RbLuF4 (R-3m) | HSE06 | computed band gap: 8.86 eV
LaBaO2Br (I4_1/amd) | r2SCAN+D3 | computed band gap: 3.81 eV
TaBrCl4 (Pmmn) | HSE06 | computed band gap: 4.01 eV
Zr3YTlS8 (R-3m) | r2SCAN+rVV10 | computed band gap: 1.14 eV
BeNaH3 (Pna2_1) | HSE06 | computed band gap: 6.27 eV
RuInBa2O6 (Fm-3m) | r²SCAN | computed band gap: 1.26 eV
Ba3KGeCl3 (Pm-3m) | HSEsol | computed band gap: 0.00 eV
BiTeI (Pnma) | HSE06 | computed band gap: 1.72 eV [experiment: BiTeI (P3m1): optical gap = 0.45 eV (295 K, indirect edge, includes energy of participating phonon, absorption edge)]
MoLiO2 (F-43m) | HSE06 | computed band gap: 2.77 eV
TcTl2Cl6 (Fm-3m) | r²SCAN | computed band gap: 1.87 eV
ZnPtEr (Pnma) | r²SCAN (remark: 4f levels left out) | computed band gap: 0.00 eV
Hf3ScN5 (Cm) | HSE06 | computed band gap: 1.85 eV
SnMgSe3 (P4_2/mnm) | HSE06 | computed band gap: 1.82 eV
AuYSi (P6_3/mmc) | r²SCAN | computed band gap: 0.00 eV
brannerite-type MgV2O6 (C2/m) | HSE06 | computed band gap: 4.06 eV
cristobalite-type boron phosphate (I-4) | an optimally tuned hybrid | computed band gap: 11.78 eV